We ran MACE-MPA-0 (machine-learned potential) on MnCu4ZnInGa [P4/mmm, No. 123] (remark: doubtful: it relaxed to a cell whose proportions differ from the given one's by over 8%) and found that its enthalpy of formation is -0.02 eV atom⁻¹.
We ran vdW-DF-cx on Y2TaCo2 [Immm] (remark: doubtful: it includes the strain energy of another functional's geometry) and found that its enthalpy of formation is -0.19 eV atom⁻¹.
When Ta2Nb2SiC2 [R3m, No. 160] is calculated with GGA-PBEsol, the enthalpy of formation is -0.49 eV atom⁻¹.
When NbSnAs [P4/nmm] is calculated with r²SCAN, the enthalpy of formation is -0.15 eV atom⁻¹.
When Cu2ZnTiS4 [Pmn21, No. 31] is calculated with HSE, the enthalpy of formation is -0.88 eV atom⁻¹.
When Mg2Pb5S5Se2 [R3m, No. 160] is calculated with r²SCAN, the enthalpy of formation is -0.90 eV atom⁻¹.
When Zr2Ni12Si7 [P-3, No. 147] is calculated with HSE (remark: doubtful: it includes the strain energy of another functional's geometry), the enthalpy of formation is -0.68 eV atom⁻¹.
When SrNiSn2Ge [I4mm, No. 107] is calculated with HSE, the enthalpy of formation is -0.45 eV atom⁻¹.
When CaAuBi [P63/mmc] is calculated with rev-vdW-DF2, the enthalpy of formation is -0.59 eV atom⁻¹.
When Ni2AuAl4 [R-3m, No. 166] is calculated with MACE-MPA-0 (machine-learned potential), the enthalpy of formation is -0.41 eV atom⁻¹.
We ran revTPSS on KLaZr2O6 [P4/mmm, No. 123] and found that its enthalpy of formation is -3.22 eV atom⁻¹.
When Fe3Co4Ga2 [P-3m1, No. 164] is calculated with GGA-PBEsol, the enthalpy of formation is -0.19 eV atom⁻¹.
When LiKPb2Cl6 [R3, No. 146] is calculated with GGA-PBEsol, the enthalpy of formation is -1.45 eV atom⁻¹.
We ran r²SCAN on SnSi2O6 [C222, No. 21] (C222 ordered phase, 33% dissimilar pairs) and found that its enthalpy of formation is -2.47 eV atom⁻¹.
We ran PET-MAD-S 1.6 (machine-learned potential) on MoSn3S6Se2 [C2/m] and found that its enthalpy of formation is -0.49 eV atom⁻¹.
We ran WC on Mg4Co [Ibam, No. 72] (remark: doubtful: it includes the strain energy of another functional's geometry) and found that its enthalpy of formation is 0.06 eV atom⁻¹.
We ran LDA on CuLaOTe [P4/nmm] (remark: doubtful: it includes the strain energy of another functional's geometry) and found that its enthalpy of formation is -2.03 eV atom⁻¹.
We ran WC on Ga2AlNAs2 [P-3m1, No. 164] and found that its enthalpy of formation is 0.06 eV atom⁻¹.
We ran vdW-DF2 on Co2Ag2Cu [R3m, No. 160] (remark: doubtful: it includes the strain energy of another functional's geometry) and found that its enthalpy of formation is 0.47 eV atom⁻¹.
When In5Ga3S8 [P3m1, No. 156] is calculated with rev-vdW-DF2, the enthalpy of formation is -0.63 eV atom⁻¹.
When InMnGaCl6 [P312, No. 149] is calculated with MS2, the enthalpy of formation is -1.12 eV atom⁻¹.
When Ca4As2BrI [R-3m, No. 166] is calculated with r2SCAN+rVV10, the enthalpy of formation is -1.80 eV atom⁻¹.
We ran HSE on TlAg2BiCl6 [R-3, No. 148] and found that its enthalpy of formation is -0.88 eV atom⁻¹.
When Ti3Co2RuSi3 [Cm, No. 8] is calculated with GAM (remark: doubtful: it includes the strain energy of another functional's geometry), the enthalpy of formation is -0.07 eV atom⁻¹.